[HSE06 on r²SCAN geometries] non-crystalline Ga-Zn oxide of metal composition Ga:Zn = 5:1, Ga atom (neighbours O at 1.82, 1.86 and 1.88 Å; H at 1.55 Å; nearest metal Ga at 3.14 Å; 1.55 Å from the defect) at an O vacancy holding one H (charge +1; as H on metal; the missing O was bonded to 3 Ga; nearest metals Ga at 1.8 Å, Ga at 2.3 Å, Ga at 3.1 Å, Zn at 3.1 Å and Ga at 3.5 Å) (remark: such values missed their lab check; a learned potential made the glass): NQCC C_Q for Ga-71 = -25.0 MHz, quadrupole asymmetry parameter η = 0.19
[harmonic transition-state theory on r²SCAN+rVV10//rev-vdW-DF2] decomposition of SiF4* to SiF3* + F* over silicon-terminated NbSi2(10-12) with preadsorbed chlorine (5.2 atoms/nm²), simulation cell of 1.53 nm² in the surface plane (remark: the same calculation in rev-vdW-DF2 missed its lab check on clean surfaces' barriers): log10(k_f/s⁻¹) at 200 °C = -0.1, log10(k_f/s⁻¹) at 300 °C = 2.0, log10(k_f/s⁻¹) at 400 °C = 3.4, 300 °C reverse rate constant per site at unit coverages, log10(k/s⁻¹) = 0.6, log10 of the probability of reaction per impinging gas molecule at 300 °C, provided the layer does not block it = -10.6
[optB88-vdW on rev-vdW-DF2 geometries] bare Ni(111), ordered monolayer of the carboxylic acid C5H10O2 (R-COOH → RCOO* + ½ H2, R = butyl), 5.5 molecules per nm², 2 per cell (remark: not checked against measurements): reaction energy per molecule relative to the uncoated surface and gas-phase molecules (negative = favorable) = -1.32 eV
[DD-PBE0 on HSE06 geometries] β-silicon nitride, Re_Si, charge +2, spin 1/2, about Cs symmetry, nucleus: Re with 4 N at 1.84 to 1.87 Å, part of the defect and with the most spin: integrated spin magnetization in the atom's Voronoi volume = 0.662 electrons
[r²SCAN with HSE06 band edges] zinc-blende ZnS (F-43m), Nb_Zn, under the most favourable growth conditions for the dopant, Δμ_Nb = -0.54 eV and Δμ_Zn = -0.09 eV relative to the elemental phases (remark: not checked against measurements): formation energy (charge +2, Fermi level at VBM) = -0.67 eV, formation energy (charge +1, Fermi level at VBM) = 0.15 eV, formation energy (charge 0, Fermi level at VBM) = 2.88 eV, formation energy (charge -1, Fermi level at VBM) = 7.04 eV, formation energy (E_F = E_g/2) = 1.84 eV
[LAK ΔSCF on r²SCAN geometries] non-crystalline In-Ga oxide of metal composition In:Ga = 2:1, In atom (with a share of the trapped electrons; neighbours O at 2.15, 2.21, 2.34 and 2.45 Å; nearest metal Ga at 3.07 Å; 3.48 Å from the defect) at an O vacancy holding one H (charge -1; as H on metal; the missing O was bonded to 2 In and 1 Ga; nearest metals Ga at 1.8 Å, In at 2.0 Å, In at 2.4 Å, In at 3.4 Å and In at 3.5 Å) (remark: not checked against measurements; a learned potential made the glass; it may ionize in a larger cell; metals trap two of the electrons, and in HSE06 such forms are almost never as stable as charge +1; includes a lasting rearrangement of the glass; without the cell's charged background, about 0.2 eV higher per unit of positive charge): In 3d chemical shift in binding energy, referenced to the average of all In sites in the defect-free film = -0.65 eV
[B3LYP-D4/C-PCM with no outer waters] [CdBr(H2O)5]⁺ dissolved in water, distorted octahedral, S = 0: harmonic frequency of the highest-energy normal mode = 3831 1/cm
[LAK on r²SCAN geometries] non-crystalline Ga-Zn oxide of metal composition Ga:Zn = 2:1, Ga atom (bonded to 4 O; 3.50 Å from the defect) at interstitial H (charge -1; as H on metal; nearest metals Ga at 1.6 Å, Ga at 3.3 Å, Ga at 3.4 Å, Ga at 3.5 Å and Ga at 3.5 Å) (remark: such values missed their lab check; a learned potential made the glass; usually not the lowest form at this charge): NQCC C_Q for Ga-71 = 13.1 MHz
[LDA] wurtzite AlN alloyed with Mg and Si at 16.7% and 16.7% of the cation sites, respectively, (0001) film, -2% biaxial strain, Al32Mg8Si8N48 SQS cell, homogeneous polarization switching via the h-BN-like structure (remark: not checked against measurements): polarisation switching barrier = 554.6 meV per formula unit, energy of the polarization-reversed state with respect to the starting state, for a fixed dopant arrangement = 0.5 meV per formula unit, spontaneous polarization P_s (half the switched charge along c) = 145.8 μC cm⁻²
[DD-r²SCAN] c-indium oxide, Br_O, spin magnetic moments of 0 and 1 μB in charge states +3 and +2, respectively (remark: from an extrapolated curve; such values missed their lab check): Franck–Condon energy E_FC in final charge state +3, from the ground-state geometry of initial charge state +2 = 1.94 eV, S_HR in charge state +3, from the geometry of charge state +2 = 53
[LAK on r²SCAN geometries] F-substituted R3m InGaZnO4 (O-site fraction 1%, dopant density 4.9×10²⁰ cm⁻³), separate Ga and Zn layers, neutral dopants (periodic supercell), site neighbored by 1 Ga and 3 Zn, pristine r2SCAN lattice, site symmetry 3m, spin-orbit coupling excluded (remark: the same calculation in HSE06 missed its lab check; another form is close in energy, and other methods may prefer it): rigid-band optical mass m*_opt along c of the undoped crystal at matched electron density = 0.361 mₑ, optical effective mass perpendicular to the c axis (undoped host, rigid bands, same electron concentration) = 0.358 mₑ
[RPBE//rev-vdW-DF2] RuH2(PF3)2* fragmentation step giving RuH2(PF3)* + PF3* on a RuAl(110) slab with an Al/Ru mixed termination (remark: a bond is so stretched that an adsorbate may be little more than its pieces; a ligand is bound by another atom than usual; the top lies below the separated reactants or products): E_TS − E_IS, with the adsorbed reactant as initial state = -0.02 eV
[r2SCAN] silicon vacancy close to the interface between a SiO2 overlayer and 4H-SiC(11-20), 0.7 Å into the 4H-SiC from interface 1, at a site bonded to 3 C + 1 O, Fermi level at the VBM of 4H-SiC, against Si (remark: one site in one model; the defect moves or rebonds away from this site; includes a wider rearrangement of the stack; not checked against measurements): formation energy, charge state +2 = 2.20 eV, formation energy, charge state +1 = 3.25 eV, formation energy, charge state 0 = 5.60 eV
[DD-r²SCAN] monoclinic hafnium oxide (P21/c), La_Hf–C_O, O site in a shell of 4 Hf, mean radius 2.20 Å, charge states 0 and -1 with net moments of 1 μB and 0 μB respectively: mass-weighted structural difference ΔQ = (Σ m_i ΔR_i²)^½ between charge states 0 and -1 = 2.83 amu^½ Å, maximum displacement of any atom between the q = 0 and q = -1 geometries = 0.14 Å
[rev-vdW-DF2//r²SCAN+rVV10] fluorinated monoclinic ZrO2(-111), with 18.0 F per nm², ligand transfer F* + CCl4 → Cl* + CFCl3, which hands Cl to a top Zr atom (originally bonded to 5 F and 3 O), 1.33 nm² cell (remark: r2SCAN+rVV10 missed its lab check on barriers; the saddle may be that of another motion; the starting site has a lower form; the surface is metastable, as it has a lower form): activation barrier relative to the adsorbed state = 0.97 eV, transition-state energy relative to the separated reactants = 0.62 eV, reverse activation barrier relative to an intermediate = 0.36 eV
[HSE06 on r²SCAN geometries] non-crystalline In-Zn oxide of metal composition In:Zn = 5:1, O atom (bonded to 2 In and 2 Zn; 3.02 Å from the defect) at interstitial H (charge +1; as a hydroxyl; nearest metals Zn at 2.5 Å, Zn at 2.5 Å, In at 2.7 Å, In at 2.7 Å and In at 2.8 Å) (remark: such values missed their lab check; a learned potential made the glass; the sign means little, as η is near 1): C_Q (e²qQ/h) of ¹⁷O = -2.10 MHz
[r2SCAN] Ag at the Σ7 (321)[-111] symmetric tilt grain boundary in fcc Ir, substituting for Ir 0.5 Å from the boundary plane, one solute atom per 0.83 nm² (remark: this method missed its lab check): energy of the segregated solute minus that of the solute on a substitutional site in bulk Ir = -0.04 eV
[r²SCAN ΔSCF] non-crystalline In–Ga–Zn oxide with [In]:[Ga]:[Zn] = 3:1:1, In atom (with a share of the trapped electrons; neighbours O at 2.09, 2.12 and 2.22 Å; nearest metal Ga at 2.74 Å; 1.74 Å from the defect) at an O vacancy with one H 3.6 Å away (charge -1; as H on metal; the missing O was bonded to 3 In; the metals nearest to the vacant site are Ga at 1.7 Å, In at 1.7 Å, In at 2.3 Å, In at 3.1 Å and In at 3.1 Å) (remark: not checked against measurements; a learned potential made the glass; it may ionize in a larger cell; metals trap two of the electrons, and in HSE06 such forms are almost never as stable as charge +1; without the cell's charged background, about 0.2 eV higher per unit of positive charge): In 3d chemical shift in binding energy, referenced to the average of all In sites in the defect-free film = -0.35 eV
[HISS] sapphire (alumina), C_O, spin magnetic moments of 0 and 1 μB in charge states +4 and +3, respectively (remark: it has rearranged away from the named sites; the same atoms are lower as another defect; an unsure charge correction): mass-weighted structural difference ΔQ = (Σ m_i ΔR_i²)^½ between charge states +4 and +3 = 1.97 amu^½ Å, maximum displacement of any atom between the q = +4 and q = +3 geometries = 0.28 Å
[HSE06 on r²SCAN geometries] 4H polytype of SiC (P6₃mc) in which lead occupies 1.56% of the carbon sites (7.6×10²⁰ dopants per cm³), r2SCAN cell dimensions of the dopant-free crystal, periodic neutral dopants, h site 4-fold coordinated by Si, local point group 3m, spin-orbit effects excluded (remark: not checked against measurements; another form is close in energy, and other methods may prefer it; other states lie between the host-like edges): energy separation of filled and empty bands in the doped crystal at the calculated k-points = 1.731 eV
[HSE06] α-quartz GeO2 (P3121), Cd on Ge's site, with the pure elements as reservoirs (remark: not checked against measurements): formation energy (E_F = E_g/2) = 6.83 eV, energetically most favorable charge state, Fermi level halfway between VBM and CBM = -1 e, formation energy (charge +2, Fermi level at VBM) = 2.85 eV, formation energy (charge +1, Fermi level at VBM) = 4.72 eV, formation energy (charge 0, Fermi level at VBM) = 6.99 eV, formation energy (charge -1, Fermi level at VBM) = 9.62 eV
[r2SCAN] tantalum nitride (TaN) (Fm-3m) (remark: not checked against measurements): area-normalized bulk ballistic conductance G_bal/A along [1-10] at room temperature = 1.65 ×10¹⁵ S/m²
[r²SCAN+rVV10] initially bare Ge(100), with buckled dimers (p(2×2)), after adsorbing 6.3 S per nm², reaction H2S(g) → S(surface) + H2(g), 1.28 nm² cell (remark: this method missed its lab check on metals; a rebuilt layer, which a real surface needn't reach): mean reaction energy between zero coverage and this coverage = -1.03 eV
[PBEsol ΔSCF on r²SCAN+rVV10 geometries] (101) surface of α-cristobalite SiO2 with a single-silanol density of 4.9 nm⁻², O atom (in C13H17O4Zr; bonded to C and O; accepting an H bond from O; one of 2 alike) of the adsorbed product of the step O-Zr(MeCp)2(OMe)* + O3 → O-Zr(MeCp)(OMe)(MeCpO3)* (earlier: Zr(MeCp)2Me(OMe) binds at O-H and loses Me as CH4), at a coverage of 0.61/nm² (remark: not checked against measurements; the product may have lower forms; less sure, as electrons probably drifted into a level that the hole pulls down): O 1s core-electron binding energy shift (ΔCEBE) relative to O bound to O in an isolated O3 molecule = -2.42 eV